Relaxed structures from a DFT study of these cases:
- a layer of atomic O on the N-terminated ε-TaN(10-11) surface; 4.8 O atoms/nm²
- subsurface interstitial O under the N-terminated ε-TaN(10-11) surface
- inward diffusion of O at the N-terminated ε-TaN(10-11) surface
- outward diffusion of O at the N-terminated ε-TaN(10-11) surface
- the transition state for diffusion of O into the N-terminated ε-TaN(10-11) surface

They can include metastable forms, forms that only their symmetry keeps from distorting, and reference structures, such as a clean host or a free molecule. Many lattices were held, and may come from another functional. Learned potentials proposed many of the starting structures, and made any amorphous part.

A slab (45 N, 4 O and 45 Ta atoms), relaxed in rev-vdW-DF2 with the first 33 atoms held:
94
Lattice="9.488 0 0 -3.4012 8.8574 0 0 0 25.2" pbc="T T F"
N 0.359 2.33 5.5
N 5.551 5.282 5.5
N 1.255 8.235 5.5
Ta 6.535 0.306 6.053
Ta 2.239 3.258 6.053
Ta -2.057 6.211 6.053
Ta 0.359 0.523 6.462
N 7.238 2.316 6.462
Ta 5.551 3.475 6.462
N 2.942 5.268 6.462
Ta 1.254 6.428 6.462
N -1.355 8.221 6.462
Ta 3.671 0.74 6.87
Ta -0.625 3.692 6.87
Ta 4.566 6.645 6.87
N 3.864 2.828 7.423
N -0.433 5.78 7.423
N 4.759 8.732 7.423
N 5.551 0.68 7.949
N 1.254 3.633 7.949
N 6.446 6.585 7.949
Ta 7.431 1.608 8.502
Ta 3.134 4.561 8.502
Ta -1.162 7.513 8.502
N 2.942 0.666 8.91
Ta 1.254 1.825 8.91
N -1.355 3.619 8.91
Ta 6.446 4.778 8.91
N 3.837 6.571 8.91
Ta 2.15 7.73 8.91
Ta 4.566 2.043 9.318
Ta 0.27 4.995 9.318
Ta 5.462 7.948 9.318
N -0.429 1.178 9.876
N 4.762 4.129 9.878
N 0.466 7.086 9.874
N 6.444 1.98 10.406
N 2.152 4.93 10.405
N -2.144 7.886 10.405
Ta 8.324 2.913 10.945
Ta 4.031 5.866 10.949
Ta -0.263 8.825 10.957
Ta 6.447 0.175 11.357
N 3.837 1.973 11.374
Ta 2.15 3.124 11.359
N -0.461 4.927 11.35
Ta -2.149 6.081 11.362
N 4.736 7.879 11.362
Ta 0.276 0.395 11.778
Ta 5.458 3.341 11.787
Ta 1.17 6.304 11.767
N 0.464 2.484 12.315
N 5.65 5.434 12.319
N 1.359 8.401 12.318
N 7.338 3.283 12.84
N 3.051 6.233 12.837
N 2.16 0.335 12.853
Ta 4.039 1.274 13.445
Ta -0.273 4.222 13.386
Ta 4.929 7.174 13.411
N 9.044 0.309 13.825
Ta 7.361 1.472 13.805
Ta 3.049 4.426 13.823
N 0.435 6.22 13.791
Ta -1.256 7.378 13.792
N 4.739 3.255 13.869
Ta 1.159 1.698 14.237
Ta 6.329 4.65 14.232
Ta 2.059 7.598 14.201
N 1.32 3.795 14.749
N 5.672 0.846 14.784
N 6.535 6.761 14.76
N -1.283 4.547 15.24
N 3.026 1.624 15.322
N 3.929 7.501 15.287
Ta 0.619 5.545 15.879
Ta 5.86 8.503 15.95
Ta 4.97 2.599 16.085
Ta 8.219 2.702 16.143
N 5.611 4.655 16.249
Ta 3.843 5.648 16.18
N 1.336 7.453 16.178
N 0.446 1.672 16.281
Ta -0.34 8.606 16.257
Ta 2.107 3.088 16.61
Ta -2.167 5.993 16.615
Ta 6.349 0.08 16.653
N 6.66 2.091 17.098
N 2.188 5.03 17.063
N -1.994 7.924 17.104
O 4.537 0.759 17.27
O 3.74 3.026 17.594
O -0.586 5.493 17.555
O 4.598 8.498 17.552

A slab (45 N, 4 O and 45 Ta atoms), relaxed in rev-vdW-DF2 with the first 33 atoms held:
94
Lattice="9.488 0 0 -3.4012 8.8574 0 0 0 25.2" pbc="T T F"
N 0.359 2.33 5.5
N 5.551 5.282 5.5
N 1.255 8.235 5.5
Ta 6.535 0.306 6.053
Ta 2.239 3.258 6.053
Ta -2.057 6.211 6.053
Ta 0.359 0.523 6.462
N 7.238 2.316 6.462
Ta 5.551 3.475 6.462
N 2.942 5.268 6.462
Ta 1.254 6.428 6.462
N -1.355 8.221 6.462
Ta 3.671 0.74 6.87
Ta -0.625 3.692 6.87
Ta 4.566 6.645 6.87
N 3.864 2.828 7.423
N -0.433 5.78 7.423
N 4.759 8.732 7.423
N 5.551 0.68 7.949
N 1.254 3.633 7.949
N 6.446 6.585 7.949
Ta 7.431 1.608 8.502
Ta 3.134 4.561 8.502
Ta -1.162 7.513 8.502
N 2.942 0.666 8.91
Ta 1.254 1.825 8.91
N -1.355 3.619 8.91
Ta 6.446 4.778 8.91
N 3.837 6.571 8.91
Ta 2.15 7.73 8.91
Ta 4.566 2.043 9.318
Ta 0.27 4.995 9.318
Ta 5.462 7.948 9.318
N -0.43 1.18 9.874
N 4.764 4.131 9.877
N 0.465 7.082 9.874
N 6.447 1.981 10.407
N 2.15 4.931 10.405
N -2.147 7.884 10.404
Ta -0.266 8.818 10.946
Ta 8.327 2.915 10.955
Ta 4.033 5.868 10.952
Ta 6.446 0.172 11.354
N 3.839 1.975 11.36
Ta 2.148 3.124 11.355
N -0.46 4.926 11.365
Ta -2.149 6.079 11.358
N 4.733 7.879 11.357
Ta 0.271 0.394 11.772
Ta 5.469 3.352 11.785
Ta 1.163 6.296 11.776
N 0.464 2.487 12.319
N 5.658 5.437 12.323
N 1.358 8.388 12.309
N 2.153 0.324 12.837
N 3.047 6.233 12.84
N 7.349 3.287 12.851
Ta 4.032 1.263 13.405
Ta -0.268 4.22 13.427
Ta 4.934 7.17 13.411
N 9.04 0.307 13.82
Ta 7.349 1.469 13.805
N 4.741 3.27 13.823
Ta 3.044 4.419 13.802
N 0.435 6.216 13.827
Ta -1.258 7.381 13.824
Ta 1.16 1.694 14.222
Ta 6.36 4.676 14.247
Ta 2.05 7.605 14.216
N 5.644 0.838 14.763
N 1.343 3.791 14.77
N 6.527 6.747 14.812
N 3.039 1.575 15.271
N -1.257 4.524 15.333
N 3.931 7.485 15.27
Ta 4.965 2.59 15.92
Ta 0.666 5.561 15.939
Ta 5.893 8.512 15.928
Ta 8.165 2.672 16.155
N 5.555 4.598 16.198
Ta 3.853 5.62 16.163
Ta -0.431 8.564 16.164
N 0.43 1.687 16.26
N 1.346 7.588 16.263
Ta 6.444 0.047 16.609
Ta 2.143 2.995 16.619
Ta 7.201 5.925 17.05
N 6.564 1.997 17.083
N 2.271 4.931 17.095
N -2.021 7.961 17.095
O 4.662 8.464 17.538
O 3.753 2.553 17.551
O -0.432 5.628 17.568
O 6.383 5.707 18.588

A slab (45 N, 4 O and 45 Ta atoms), relaxed in rev-vdW-DF2 with the first 33 atoms held:
94
Lattice="9.488 0 0 -3.4012 8.8574 0 0 0 25.2" pbc="T T F"
N 0.359 2.33 5.5
N 5.551 5.282 5.5
N 1.255 8.235 5.5
Ta 6.535 0.306 6.053
Ta 2.239 3.258 6.053
Ta -2.057 6.211 6.053
Ta 0.359 0.523 6.462
N 7.238 2.316 6.462
Ta 5.551 3.475 6.462
N 2.942 5.268 6.462
Ta 1.254 6.428 6.462
N -1.355 8.221 6.462
Ta 3.671 0.74 6.87
Ta -0.625 3.692 6.87
Ta 4.566 6.645 6.87
N 3.864 2.828 7.423
N -0.433 5.78 7.423
N 4.759 8.732 7.423
N 5.551 0.68 7.949
N 1.254 3.633 7.949
N 6.446 6.585 7.949
Ta 7.431 1.608 8.502
Ta 3.134 4.561 8.502
Ta -1.162 7.513 8.502
N 2.942 0.666 8.91
Ta 1.254 1.825 8.91
N -1.355 3.619 8.91
Ta 6.446 4.778 8.91
N 3.837 6.571 8.91
Ta 2.15 7.73 8.91
Ta 4.566 2.043 9.318
Ta 0.27 4.995 9.318
Ta 5.462 7.948 9.318
N -0.427 1.175 9.877
N 4.76 4.134 9.871
N 0.467 7.084 9.878
N 6.448 1.975 10.402
N 2.149 4.931 10.406
N -2.145 7.89 10.406
Ta 8.332 2.912 10.945
Ta 4.024 5.871 10.951
Ta -0.264 8.822 10.955
Ta 6.438 0.169 11.359
N 3.84 1.975 11.364
Ta 2.149 3.123 11.357
N -0.454 4.926 11.358
Ta -2.138 6.088 11.36
N 4.725 7.88 11.368
Ta 0.27 0.388 11.783
Ta 5.467 3.352 11.76
Ta 1.167 6.299 11.783
N 0.468 2.475 12.323
N 5.65 5.452 12.296
N 1.36 8.386 12.332
N 7.355 3.28 12.822
N 2.161 0.337 12.852
N 3.036 6.227 12.866
Ta 4.047 1.269 13.42
Ta -0.245 4.215 13.402
Ta 4.9 7.159 13.431
N 9.022 0.304 13.825
Ta 7.341 1.465 13.797
N 4.753 3.282 13.787
Ta 3.036 4.419 13.825
N 0.429 6.227 13.829
Ta -1.252 7.391 13.814
Ta 1.153 1.694 14.245
Ta 6.381 4.683 14.166
Ta 2.032 7.589 14.272
N 6.535 6.767 14.746
N 5.648 0.825 14.767
N 1.326 3.771 14.803
N -1.243 4.536 15.24
N 3.085 1.648 15.285
N 3.911 7.409 15.352
Ta 5.061 2.693 15.869
Ta 0.639 5.56 15.942
Ta 5.815 8.494 15.947
Ta 8.147 2.686 16.141
N 0.345 1.65 16.224
N 5.718 4.683 16.172
Ta 3.802 5.44 16.267
N 1.25 7.649 16.342
Ta -0.505 8.717 16.397
Ta 6.4 0.044 16.63
Ta -2.151 5.962 16.601
Ta 2.159 2.898 16.71
N 6.562 1.996 17.085
N 2.107 4.918 17.143
N -2.157 7.851 17.139
O 4.005 3.403 17.39
O -0.588 5.476 17.574
O 4.615 8.487 17.572
O 2.587 1.273 17.749

A slab (45 N, 4 O and 45 Ta atoms), relaxed in rev-vdW-DF2 with the first 33 atoms held:
94
Lattice="9.488 0 0 -3.4012 8.8574 0 0 0 25.2" pbc="T T F"
N 0.359 2.33 5.5
N 5.551 5.282 5.5
N 1.255 8.235 5.5
Ta 6.535 0.306 6.053
Ta 2.239 3.258 6.053
Ta -2.057 6.211 6.053
Ta 0.359 0.523 6.462
N 7.238 2.316 6.462
Ta 5.551 3.475 6.462
N 2.942 5.268 6.462
Ta 1.254 6.428 6.462
N -1.355 8.221 6.462
Ta 3.671 0.74 6.87
Ta -0.625 3.692 6.87
Ta 4.566 6.645 6.87
N 3.864 2.828 7.423
N -0.433 5.78 7.423
N 4.759 8.732 7.423
N 5.551 0.68 7.949
N 1.254 3.633 7.949
N 6.446 6.585 7.949
Ta 7.431 1.608 8.502
Ta 3.134 4.561 8.502
Ta -1.162 7.513 8.502
N 2.942 0.666 8.91
Ta 1.254 1.825 8.91
N -1.355 3.619 8.91
Ta 6.446 4.778 8.91
N 3.837 6.571 8.91
Ta 2.15 7.73 8.91
Ta 4.566 2.043 9.318
Ta 0.27 4.995 9.318
Ta 5.462 7.948 9.318
N -0.427 1.175 9.877
N 4.761 4.129 9.877
N 0.466 7.086 9.876
N 6.445 1.978 10.403
N 2.148 4.931 10.406
N -2.145 7.882 10.408
Ta 8.332 2.912 10.942
Ta 4.027 5.866 10.946
Ta -0.266 8.822 10.955
Ta 6.448 0.169 11.358
N 3.833 1.976 11.372
Ta 2.142 3.126 11.362
N -0.456 4.926 11.362
Ta -2.147 6.077 11.359
N 4.735 7.872 11.354
Ta 0.276 0.39 11.783
Ta 5.459 3.343 11.778
Ta 1.164 6.302 11.774
N 0.463 2.482 12.333
N 5.648 5.441 12.321
N 1.355 8.394 12.325
N 7.365 3.28 12.792
N 3.041 6.241 12.842
N 2.157 0.334 12.861
Ta 4.036 1.277 13.43
Ta -0.274 4.225 13.418
Ta 4.925 7.181 13.405
N 9.057 0.299 13.832
Ta 7.36 1.426 13.78
N 4.682 3.293 13.811
Ta 3.021 4.436 13.815
N 0.44 6.213 13.824
Ta -1.246 7.378 13.821
Ta 6.32 4.693 14.225
Ta 2.037 7.591 14.23
Ta 1.151 1.697 14.253
N 5.623 0.777 14.776
N 1.331 3.787 14.787
N 6.528 6.759 14.786
O 6.7 2.871 15.034
N 3.047 1.589 15.312
N -1.206 4.58 15.31
N 3.925 7.502 15.267
Ta 0.665 5.534 15.947
Ta 5.864 8.49 15.947
Ta 4.924 2.568 16.032
Ta 3.837 5.67 16.191
Ta -0.418 8.581 16.194
N 0.453 1.656 16.318
Ta 8.214 2.687 16.324
N 5.564 4.679 16.314
N 1.315 7.558 16.286
Ta 6.397 0.05 16.644
Ta -2.161 5.951 16.648
Ta 2.122 3.016 16.661
N 2.257 4.962 17.122
N -2.021 7.894 17.121
N 6.586 1.938 17.25
O -0.583 5.475 17.611
O 4.623 8.401 17.561
O 3.694 2.571 17.654

A slab (45 N, 4 O and 45 Ta atoms), relaxed in rev-vdW-DF2 with the first 33 atoms held:
94
Lattice="9.488 0 0 -3.4012 8.8574 0 0 0 25.2" pbc="T T F"
N 0.359 2.33 5.5
N 5.551 5.282 5.5
N 1.255 8.235 5.5
Ta 6.535 0.306 6.053
Ta 2.239 3.258 6.053
Ta -2.057 6.211 6.053
Ta 0.359 0.523 6.462
N 7.238 2.316 6.462
Ta 5.551 3.475 6.462
N 2.942 5.268 6.462
Ta 1.254 6.428 6.462
N -1.355 8.221 6.462
Ta 3.671 0.74 6.87
Ta -0.625 3.692 6.87
Ta 4.566 6.645 6.87
N 3.864 2.828 7.423
N -0.433 5.78 7.423
N 4.759 8.732 7.423
N 5.551 0.68 7.949
N 1.254 3.633 7.949
N 6.446 6.585 7.949
Ta 7.431 1.608 8.502
Ta 3.134 4.561 8.502
Ta -1.162 7.513 8.502
N 2.942 0.666 8.91
Ta 1.254 1.825 8.91
N -1.355 3.619 8.91
Ta 6.446 4.778 8.91
N 3.837 6.571 8.91
Ta 2.15 7.73 8.91
Ta 4.566 2.043 9.318
Ta 0.27 4.995 9.318
Ta 5.462 7.948 9.318
N -0.428 1.179 9.879
N 4.76 4.132 9.873
N 0.467 7.084 9.875
N 6.444 1.979 10.402
N 2.151 4.939 10.403
N -2.148 7.881 10.41
Ta -0.266 8.816 10.95
Ta 8.325 2.91 10.954
Ta 4.03 5.868 10.95
Ta 2.166 3.131 11.342
Ta 6.442 0.17 11.36
N 3.841 1.966 11.363
N -0.458 4.927 11.36
Ta -2.152 6.076 11.366
N 4.734 7.876 11.364
Ta 0.269 0.395 11.779
Ta 5.455 3.348 11.774
Ta 1.167 6.305 11.779
N 0.504 2.494 12.289
N 5.648 5.438 12.325
N 1.353 8.387 12.321
N 2.157 0.323 12.849
N 7.294 3.292 12.819
N 3.043 6.243 12.85
Ta 4.04 1.264 13.419
Ta -0.257 4.268 13.403
Ta 4.919 7.162 13.419
N 9.026 0.248 13.825
Ta 7.288 1.426 13.793
N 4.751 3.257 13.84
Ta 3.081 4.436 13.82
N 0.446 6.227 13.84
Ta -1.255 7.373 13.829
Ta 1.211 1.667 14.243
Ta 6.346 4.654 14.24
Ta 2.034 7.607 14.248
O -0.622 2.53 14.423
N 5.618 0.834 14.799
N 1.395 3.821 14.772
N 6.522 6.746 14.79
N 3.056 1.593 15.298
N -1.279 4.604 15.327
N 3.918 7.497 15.289
Ta 4.973 2.586 15.968
Ta 0.673 5.528 15.968
Ta 5.869 8.505 15.959
Ta 3.883 5.645 16.185
Ta -0.435 8.591 16.194
Ta 8.203 2.711 16.303
N 5.616 4.626 16.295
N 1.308 7.586 16.298
N 0.492 1.63 16.4
Ta 2.121 3.023 16.641
Ta 6.422 0.067 16.651
Ta -2.181 5.958 16.651
N 2.283 4.977 17.114
N -2.026 7.907 17.124
N 6.571 1.998 17.17
O 3.728 2.578 17.593
O -0.591 5.506 17.61
O 4.623 8.445 17.588

A slab (45 N, 4 O and 45 Ta atoms), relaxed in rev-vdW-DF2 with the first 33 atoms held:
94
Lattice="9.488 0 0 -3.4012 8.8574 0 0 0 25.2" pbc="T T F"
N 0.359 2.33 5.5
N 5.551 5.282 5.5
N 1.255 8.235 5.5
Ta 6.535 0.306 6.053
Ta 2.239 3.258 6.053
Ta -2.057 6.211 6.053
Ta 0.359 0.523 6.462
N 7.238 2.316 6.462
Ta 5.551 3.475 6.462
N 2.942 5.268 6.462
Ta 1.254 6.428 6.462
N -1.355 8.221 6.462
Ta 3.671 0.74 6.87
Ta -0.625 3.692 6.87
Ta 4.566 6.645 6.87
N 3.864 2.828 7.423
N -0.433 5.78 7.423
N 4.759 8.732 7.423
N 5.551 0.68 7.949
N 1.254 3.633 7.949
N 6.446 6.585 7.949
Ta 7.431 1.608 8.502
Ta 3.134 4.561 8.502
Ta -1.162 7.513 8.502
N 2.942 0.666 8.91
Ta 1.254 1.825 8.91
N -1.355 3.619 8.91
Ta 6.446 4.778 8.91
N 3.837 6.571 8.91
Ta 2.15 7.73 8.91
Ta 4.566 2.043 9.318
Ta 0.27 4.995 9.318
Ta 5.462 7.948 9.318
N -0.429 1.177 9.874
N 4.762 4.132 9.877
N 0.467 7.086 9.875
N 6.444 1.981 10.398
N 2.151 4.931 10.408
N -2.145 7.878 10.403
Ta 8.327 2.913 10.948
Ta 4.031 5.867 10.956
Ta -0.265 8.822 10.953
Ta 6.451 0.179 11.362
N 3.834 1.975 11.367
Ta 2.147 3.125 11.362
N -0.458 4.925 11.36
Ta -2.148 6.076 11.359
N 4.738 7.875 11.366
Ta 0.28 0.391 11.773
Ta 5.462 3.345 11.777
Ta 1.17 6.308 11.77
N 0.466 2.479 12.331
N 5.656 5.434 12.333
N 1.359 8.402 12.321
N 7.349 3.29 12.841
N 2.147 0.331 12.858
N 3.048 6.241 12.856
Ta 4.018 1.271 13.428
Ta -0.261 4.212 13.402
Ta 4.929 7.171 13.426
N 9.065 0.296 13.776
Ta 7.343 1.478 13.779
N 4.741 3.264 13.828
Ta 3.055 4.425 13.817
N 0.44 6.233 13.782
Ta -1.263 7.38 13.807
Ta 6.362 4.633 14.234
Ta 2.051 7.631 14.232
Ta 1.14 1.681 14.278
N 1.352 3.775 14.745
N 5.606 0.862 14.77
N 6.531 6.73 14.803
N 3.025 1.568 15.324
N -1.209 4.559 15.274
N 3.924 7.431 15.292
O 7.843 0.928 15.69
Ta 0.726 5.592 15.81
Ta 4.948 2.578 15.988
Ta 5.908 8.389 16.014
N 5.607 4.575 16.229
Ta 3.892 5.63 16.199
Ta -0.464 8.534 16.208
N 1.325 7.611 16.297
N 0.467 1.798 16.424
Ta 8.144 2.823 16.435
Ta 2.115 3.064 16.625
Ta 6.375 0.023 16.743
Ta -2.144 5.821 16.694
N 2.205 5.03 17.086
N -1.994 7.776 17.207
N 6.405 1.969 17.251
O 3.712 2.665 17.596
O 4.535 8.255 17.662
O -1.467 4.388 17.8

A slab (45 N, 4 O and 45 Ta atoms), relaxed in rev-vdW-DF2 with the first 33 atoms held:
94
Lattice="9.488 0 0 -3.4012 8.8574 0 0 0 25.2" pbc="T T F"
N 0.359 2.33 5.5
N 5.551 5.282 5.5
N 1.255 8.235 5.5
Ta 6.535 0.306 6.053
Ta 2.239 3.258 6.053
Ta -2.057 6.211 6.053
Ta 0.359 0.523 6.462
N 7.238 2.316 6.462
Ta 5.551 3.475 6.462
N 2.942 5.268 6.462
Ta 1.254 6.428 6.462
N -1.355 8.221 6.462
Ta 3.671 0.74 6.87
Ta -0.625 3.692 6.87
Ta 4.566 6.645 6.87
N 3.864 2.828 7.423
N -0.433 5.78 7.423
N 4.759 8.732 7.423
N 5.551 0.68 7.949
N 1.254 3.633 7.949
N 6.446 6.585 7.949
Ta 7.431 1.608 8.502
Ta 3.134 4.561 8.502
Ta -1.162 7.513 8.502
N 2.942 0.666 8.91
Ta 1.254 1.825 8.91
N -1.355 3.619 8.91
Ta 6.446 4.778 8.91
N 3.837 6.571 8.91
Ta 2.15 7.73 8.91
Ta 4.566 2.043 9.318
Ta 0.27 4.995 9.318
Ta 5.462 7.948 9.318
N -0.429 1.176 9.879
N 4.761 4.137 9.872
N 0.468 7.079 9.878
N 6.446 1.977 10.404
N 2.149 4.931 10.406
N -2.147 7.884 10.404
Ta 8.327 2.912 10.95
Ta -0.262 8.815 10.941
Ta 4.028 5.874 10.956
Ta 6.438 0.171 11.362
N 3.841 1.975 11.357
Ta 2.149 3.125 11.355
N -0.453 4.917 11.359
Ta -2.139 6.078 11.363
N 4.727 7.881 11.376
Ta 0.27 0.389 11.782
Ta 5.467 3.358 11.761
Ta 1.168 6.293 11.788
N 0.463 2.484 12.329
N 5.652 5.452 12.318
N 1.359 8.38 12.332
N 2.179 0.32 12.805
N 7.345 3.29 12.843
N 3.041 6.24 12.866
Ta 4.036 1.271 13.4
Ta -0.258 4.224 13.415
Ta 4.919 7.177 13.44
N 8.995 0.339 13.824
Ta 7.323 1.482 13.815
N 4.744 3.281 13.773
Ta 3.039 4.428 13.808
N 0.451 6.204 13.848
Ta -1.239 7.325 13.791
Ta 1.157 1.734 14.228
Ta 6.347 4.671 14.217
Ta 2.028 7.595 14.277
N 5.633 0.815 14.759
N 1.339 3.8 14.802
N 6.517 6.703 14.784
O -1.829 8.781 15.097
N 3.145 1.672 15.295
N -1.257 4.532 15.27
N 3.925 7.477 15.342
Ta 5.019 2.651 15.817
Ta 0.676 5.529 15.971
Ta 5.807 8.491 16.028
Ta 8.132 2.719 16.192
Ta 3.848 5.571 16.201
N 0.348 1.702 16.261
N 5.636 4.65 16.283
N 1.293 7.629 16.391
Ta -0.429 8.758 16.53
Ta 6.38 0.086 16.641
Ta 2.149 2.911 16.69
Ta -2.162 5.97 16.655
N 6.487 2.048 17.094
N 2.297 4.845 17.181
N -2.101 7.838 17.287
O -0.56 5.438 17.582
O 4.586 8.556 17.624
O 2.838 1.455 17.819

A slab (45 N, 4 O and 45 Ta atoms), relaxed in rev-vdW-DF2 with the first 33 atoms held:
94
Lattice="9.488 0 0 -3.4012 8.8574 0 0 0 25.2" pbc="T T F"
N 0.359 2.33 5.5
N 5.551 5.282 5.5
N 1.255 8.235 5.5
Ta 6.535 0.306 6.053
Ta 2.239 3.258 6.053
Ta -2.057 6.211 6.053
Ta 0.359 0.523 6.462
N 7.238 2.316 6.462
Ta 5.551 3.475 6.462
N 2.942 5.268 6.462
Ta 1.254 6.428 6.462
N -1.355 8.221 6.462
Ta 3.671 0.74 6.87
Ta -0.625 3.692 6.87
Ta 4.566 6.645 6.87
N 3.864 2.828 7.423
N -0.433 5.78 7.423
N 4.759 8.732 7.423
N 5.551 0.68 7.949
N 1.254 3.633 7.949
N 6.446 6.585 7.949
Ta 7.431 1.608 8.502
Ta 3.134 4.561 8.502
Ta -1.162 7.513 8.502
N 2.942 0.666 8.91
Ta 1.254 1.825 8.91
N -1.355 3.619 8.91
Ta 6.446 4.778 8.91
N 3.837 6.571 8.91
Ta 2.15 7.73 8.91
Ta 4.566 2.043 9.318
Ta 0.27 4.995 9.318
Ta 5.462 7.948 9.318
N -0.43 1.175 9.879
N 4.763 4.134 9.88
N 0.466 7.084 9.88
N 6.447 1.978 10.407
N 2.147 4.948 10.393
N -2.147 7.879 10.413
Ta 8.316 2.916 10.951
Ta 4.031 5.868 10.955
Ta -0.269 8.813 10.958
N 3.865 1.961 11.318
Ta 2.133 3.136 11.309
Ta 6.448 0.176 11.365
N -0.455 4.924 11.369
Ta -2.146 6.073 11.368
N 4.734 7.88 11.371
Ta 0.277 0.392 11.783
Ta 5.466 3.343 11.789
Ta 1.168 6.298 11.786
N 0.406 2.486 12.301
N 5.653 5.441 12.331
N 1.361 8.384 12.333
N 2.148 0.27 12.875
N 7.345 3.291 12.859
N 3.055 6.262 12.859
O 2.59 2.622 13.235
Ta 4.071 1.235 13.433
Ta -0.26 4.214 13.432
Ta 4.928 7.175 13.426
N 9.031 0.301 13.844
Ta 7.352 1.478 13.827
N 0.458 6.207 13.847
Ta -1.24 7.343 13.837
N 4.796 3.292 13.865
Ta 3.077 4.494 13.869
Ta 6.353 4.659 14.248
Ta 1.103 1.672 14.284
Ta 2.057 7.601 14.251
N 5.653 0.84 14.798
N 1.315 3.841 14.848
N 6.533 6.745 14.796
N -1.261 4.543 15.304
N 3.943 7.499 15.314
N 3.05 1.536 15.356
Ta 4.971 2.592 15.968
Ta 0.677 5.548 15.976
Ta 5.861 8.478 15.969
Ta 8.176 2.685 16.194
Ta 3.893 5.659 16.231
Ta -0.415 8.561 16.222
N 0.423 1.669 16.312
N 5.63 4.625 16.293
N 1.338 7.573 16.297
Ta 6.433 0.058 16.655
Ta 2.153 3.022 16.658
Ta -2.17 5.955 16.653
N 6.582 2.011 17.121
N 2.285 4.966 17.142
N -2.027 7.901 17.135
O 3.757 2.602 17.611
O -0.567 5.511 17.605
O 4.616 8.462 17.615

A slab (45 N, 4 O and 45 Ta atoms), relaxed in rev-vdW-DF2 with the first 33 atoms held:
94
Lattice="9.488 0 0 -3.4012 8.8574 0 0 0 25.2" pbc="T T F"
N 0.359 2.33 5.5
N 5.551 5.282 5.5
N 1.255 8.235 5.5
Ta 6.535 0.306 6.053
Ta 2.239 3.258 6.053
Ta -2.057 6.211 6.053
Ta 0.359 0.523 6.462
N 7.238 2.316 6.462
Ta 5.551 3.475 6.462
N 2.942 5.268 6.462
Ta 1.254 6.428 6.462
N -1.355 8.221 6.462
Ta 3.671 0.74 6.87
Ta -0.625 3.692 6.87
Ta 4.566 6.645 6.87
N 3.864 2.828 7.423
N -0.433 5.78 7.423
N 4.759 8.732 7.423
N 5.551 0.68 7.949
N 1.254 3.633 7.949
N 6.446 6.585 7.949
Ta 7.431 1.608 8.502
Ta 3.134 4.561 8.502
Ta -1.162 7.513 8.502
N 2.942 0.666 8.91
Ta 1.254 1.825 8.91
N -1.355 3.619 8.91
Ta 6.446 4.778 8.91
N 3.837 6.571 8.91
Ta 2.15 7.73 8.91
Ta 4.566 2.043 9.318
Ta 0.27 4.995 9.318
Ta 5.462 7.948 9.318
N -0.431 1.173 9.873
N 4.79 4.134 9.855
N 0.464 7.084 9.879
N 6.45 1.972 10.407
N 2.103 4.945 10.377
N -2.149 7.886 10.407
Ta 4.034 5.91 10.941
Ta 8.331 2.908 10.957
Ta -0.273 8.807 10.959
Ta 2.101 3.087 11.346
Ta 6.439 0.171 11.376
N 3.831 1.906 11.361
N -0.451 4.92 11.375
Ta -2.123 6.089 11.369
N 4.733 7.887 11.375
Ta 0.268 0.397 11.787
Ta 5.511 3.317 11.794
Ta 1.172 6.304 11.79
O 3.678 4.194 12.002
N 0.442 2.476 12.34
N 5.704 5.467 12.332
N 1.35 8.39 12.342
N 2.147 0.334 12.867
N 7.352 3.286 12.872
N 3.023 6.292 12.913
Ta 4.036 1.27 13.432
Ta -0.264 4.226 13.433
Ta 4.927 7.176 13.436
N 9.033 0.31 13.844
Ta 7.345 1.469 13.837
Ta -1.241 7.38 13.831
N 4.759 3.24 13.927
Ta 3.033 4.434 13.919
N 0.443 6.216 13.855
Ta 1.146 1.699 14.254
Ta 6.339 4.661 14.258
Ta 2.037 7.616 14.263
N 5.641 0.845 14.808
N 1.317 3.794 14.825
N 6.535 6.752 14.791
N 3.03 1.591 15.309
N -1.265 4.546 15.308
N 3.932 7.497 15.312
Ta 4.975 2.594 15.982
Ta 0.667 5.542 15.975
Ta 5.861 8.493 15.956
Ta 8.177 2.686 16.197
Ta 3.866 5.652 16.238
Ta -0.424 8.595 16.197
N 0.425 1.669 16.297
N 5.616 4.639 16.308
N 1.316 7.585 16.308
Ta -2.171 5.97 16.65
Ta 6.433 0.063 16.656
Ta 2.122 3.016 16.663
N 6.592 2.01 17.137
N -2.019 7.917 17.123
N 2.267 4.961 17.159
O 3.731 2.572 17.605
O -0.576 5.529 17.607
O 4.634 8.471 17.602
